Computed values

BrI2Li3 (No. 44), (100) surface, d_slab = 10.9 Å | DFT-HSE06 | mean nearest-neighbour distance: 2.565 Å | distance between the top and bottom atomic planes of the slab: 9.128 Å | shortest nearest-neighbor distance: 2.424 Å
hafnium trisulfide, sheet | DFT-HSE06 | theoretical energy gap: 1.84 eV
As4SSc6Te (No. 12) | DFT-PBEsol | N(E) within ~0.4 eV of EF: 0.339 states/eV per atom | G_Hill: 58.87 GPa | VRH Young's modulus: 145.0 GPa | highest Gamma-point phonon wavenumber of the calculated cell: 316.4 cm⁻¹ | mixing enthalpy with respect to Immm Sc3As2S and Immm Sc3As2Te: 4.597 meV per atom | ν_VRH: 0.231
HgPbSSe (No. 156), point defect Sb_{Pb}, 25% Sb-doped | DFT-HSE06 | theoretical max. energy gap near EF: 1.127 eV | theoretical energy of the lowest unoccupied state relative to the highest occupied state: 0.000 eV
Ba8InMg2Sn (No. 139) | PET-MAD-S 1.6 (machine-learned potential) | atomic volume: 48.5 A^3/atom
AsHf (No. 63), (110) surface, d_slab = 10.0 Å | DFT-r2SCAN | N(E) within ~0.2 eV of EF: 0.478 states/eV per atom
CaF6Rb2Zn (No. 225), neutral point defect Va_{F}, 40-atom supercell | DFT-HSE06 | average outward relaxation of the first-neighbor shell around the defect: -0.052 Å | max. displacement of host atoms: 0.169 Å
Sc4Y (No. 12) | DFT-PBEsol | N(E) within ~0.4 eV of EF: 1.736 states/eV per atom
ScCrS3 (R-3) | r2SCAN+rVV10 | max. atomic spin moment ms: 2.853 μB
Cd3SSeTe (No. 44) | DFT-r2SCAN | atomic volume: 29.7 A^3/atom
H-phase AlCTi2, point defect Ru_{Ti}, 1/16 substitution | DFT-PBEsol | N(E) within ~0.4 eV of EF: 0.450 states/eV per atom
layered antiperovskite I2Na4O, (100) surface, d_slab = 11.6 Å | DFT-PBEsol | electron affinity (EA): 2.29 eV
BNi6Y2, (111) film, thickness: approx. 9 Å, indexing: ordered cell, substitution: Er for outermost Y | DFT-PBEsol | theoretical energy gap: 0.00 eV
Cd2Cl6Mg (No. 12), sheet, 3 monolayers | r2SCAN+D3(BJ) | electron affinity (EA): 3.66 eV
BiInMgSn (No. 99), (110) surface, d_slab = 9.7 Å | DFT-HSE06 | theoretical energy gap: 0.00 eV
GaSb2Y6 (No. 189), (10-10) surface, d_slab = 7.1 Å | SG4 (remark: doubtful: it includes the strain energy of another functional's geometry) | γ_surf: 1.05 J/m2
Al6InP7 (No. 119), point defect Si_{P} (site 1 of 4), 1/14 substitution | DFT-PBEsol | theoretical max. energy gap near EF: 1.019 eV | theoretical energy of the lowest unoccupied state relative to the highest occupied state: 0.000 eV
hexagonal close-packed tin, (0001) surface, d_slab = 21.3 Å | HSE12 (remark: doubtful: it includes the strain energy of another functional's geometry) | γ_surf: 0.41 J/m2; vs experimental value: Sn (I41/amd): mean surface energy = 0.673 J/m² (at melting point, in vacuum, zero creep)
Mg6NiO8 (Fm-3m), neutral O vacancy (5-fold site), 60-atom cell | DFT-HSE06 (remark: doubtful) | theoretical max. energy gap near EF: 1.496 eV
Al3Ir2PdZr3 (No. 189) | DFT-r2SCAN | reflectance (589 nm): 56.88 % | index of refraction at 589 nm: 3.922 | imaginary part of the refractive index at 589 nm: 3.486 | index of refraction at 193 nm: 1.298 | imaginary part of the refractive index at 193 nm: 2.313
AgAl3As2Se2 (No. 115), point defect Sn_{As}, 1/8 substitution | DFT-HSE06 | theoretical max. energy gap near EF: 0.712 eV | theoretical energy of the lowest unoccupied state relative to the highest occupied state: 0.000 eV | max. atomic spin moment ms: 0.270 μB
Sc7GaN8 (C2/m), C substituting for N (site 2 of 4), 1 in 24 | DFT-HSE06 | theoretical max. energy gap near EF: 0.972 eV | theoretical energy of the lowest unoccupied state relative to the highest occupied state: 0.000 eV
TaTi2 (No. 191), (10-11) surface, d_slab = 9.1 Å | HSEsol (remark: doubtful: a label or description may not fit the structure that was computed) | work function: 4.61 eV
α-PbO2-type SnO2 (Pbcn), (110) surface, 7.3 Å film | DFT-PBEsol | electron affinity (EA): 5.90 eV; vs experimental value: SnO2 (P42/mnm): electron affinity = 4.8 eV
ZnPS3, Cd substituting for Zn in a sheet, 1 in 6 | HSEsol | ionization energy: 7.00 eV
PtSe6V2 (No. 12), neutral point defect Va_{Se} (next to 3 V), 27-atom host supercell, chemical potentials taken from the elemental phases | r2SCAN+D3(BJ) | formation enthalpy: 1.47 eV
LuMoN3 (R3c) | vdW-DF-cx (remark: doubtful: it includes the strain energy of another functional's geometry) | E_f: -1.26 eV atom⁻¹
BaPd2Bi3 (R-3m) | DFT-PBEsol | N(E) within ~0.4 eV of EF: 0.400 states/eV per atom
cubic Laves phase Co2Ta, point defect La_{Ta}, 1/8 substitution | SevenNet-l3i5 (machine-learned potential) | ΔE_sub: 1.41 eV
CuTi3 (No. 123) | DFT-PBEsol | N(E) within ~0.4 eV of EF: 0.999 states/eV per atom
BaCu2Sb2 (No. 129) | HSE12s | N(E) within ~0.4 eV of EF: 0.265 states/eV per atom
SbSiTe3 (No. 148) | r2SCAN+D3(BJ) | atomic volume: 32.3 A^3/atom